Calculated properties

r2SCAN+rVV10 gives C22H22Cl2S2 (space group P-1) a theoretical E_g of 2.6 eV.